Within r²SCAN, AuAgSr [Pnma, No. 62] is found to have a colour CIELAB (L*) of 82, a colour CIELAB (a*) of -3, a colour CIELAB (b*) of -3 and a colour CIELAB (C*) of 4.
Within r²SCAN, Ru4FeHf3 [P4/mmm, No. 123] is found to have a colour CIELAB (L*) of 78, a colour CIELAB (a*) of 0.00, a colour CIELAB (b*) of 3 and a colour CIELAB (C*) of 3.
Within r²SCAN+U, TiFeSr2O6 [Fm-3m, No. 225] is found to have a colour CIELAB (L*) of 38, a colour CIELAB (a*) of -3, a colour CIELAB (b*) of -16 and a colour CIELAB (C*) of 17.
Mg4IrPd3 [P4/mmm] was studied in r²SCAN, where its colour CIELAB (L*) equals 82, its colour CIELAB (a*) equals 3, its colour CIELAB (b*) equals 5 and its colour CIELAB (C*) equals 6.
Within r²SCAN, La5Pt3Cu2Al15 [I4mm] is found to have a colour CIELAB (L*) of 80, a colour CIELAB (a*) of 2, a colour CIELAB (b*) of 2 and a colour CIELAB (C*) of 3.
Al4NiCoY2 [Amm2, No. 38] was studied in r²SCAN, where its colour CIELAB (L*) equals 78, its colour CIELAB (a*) equals 1, its colour CIELAB (b*) equals 0.00 and its colour CIELAB (C*) equals 1.
AlPd2Ca [R-3m, No. 166] was studied in r²SCAN, where its colour CIELAB (L*) equals 77, its colour CIELAB (a*) equals 9, its colour CIELAB (b*) equals 2 and its colour CIELAB (C*) equals 9.
BiPd2Cs [Pmmn, No. 59] was studied in r²SCAN+rVV10, where its colour CIELAB (L*) equals 67, its colour CIELAB (a*) equals 3, its colour CIELAB (b*) equals -4 and its colour CIELAB (C*) equals 5.
Within r²SCAN, Ga7RhLa2 [P-4m2, No. 115] is found to have a colour CIELAB (L*) of 83, a colour CIELAB (a*) of 0.00, a colour CIELAB (b*) of 6 and a colour CIELAB (C*) of 6.
Within r²SCAN, Ti6C2N [P4_2/mnm, No. 136] is found to have a colour CIELAB (L*) of 72, a colour CIELAB (a*) of -1, a colour CIELAB (b*) of -1 and a colour CIELAB (C*) of 1.
Al3Tb2Si2 [C2/m, No. 12] was studied in r²SCAN, where its colour CIELAB (L*) equals 80, its colour CIELAB (a*) equals 0.00, its colour CIELAB (b*) equals -1 and its colour CIELAB (C*) equals 1.
Within r²SCAN, TiHf3Sc2N6 [C2/m, No. 12] is found to have a colour CIELAB (L*) of 88, a colour CIELAB (a*) of -9, a colour CIELAB (b*) of 61 and a colour CIELAB (C*) of 62.
Mg5Ca6Sr [Cmmm, No. 65] was studied in r²SCAN, where its colour CIELAB (L*) equals 84, its colour CIELAB (a*) equals 1, its colour CIELAB (b*) equals 4 and its colour CIELAB (C*) equals 4.
TbPd2Ga [Pnma] was studied in r²SCAN, where its colour CIELAB (L*) equals 77, its colour CIELAB (a*) equals 3, its colour CIELAB (b*) equals 2 and its colour CIELAB (C*) equals 3.
Within r²SCAN, Co2BaSi2 [I4/mmm, No. 139] is found to have a colour CIELAB (L*) of 68, a colour CIELAB (a*) of 4, a colour CIELAB (b*) of -2 and a colour CIELAB (C*) of 5.
RhRuTaGe [I-4m2, No. 119] was studied in r²SCAN, where its colour CIELAB (L*) equals 78, its colour CIELAB (a*) equals 1, its colour CIELAB (b*) equals 0.00 and its colour CIELAB (C*) equals 1.